Simulation summary

Liᵢ in low quartz (silica) was studied in the study of a defect (r2SCAN, against HSE06's band edges, with one trapped carrier's self-interaction removed), where its defect's formation energy in mid-gap, under the growth that favours it equals -0.39 eV and its interstitial's formation energy in mid-gap, from its element equals -1.81 eV.
Co on Ge's site in Mg2SnGeP4 (I-4) was studied in the study of a defect (r2SCAN, against HSE06's band edges), where its defect's formation energy in mid-gap, under the growth that favours it equals 2.92 eV and its defect's formation energy in mid-gap on its cheapest site, under the growth that favours it equals 2.92 eV.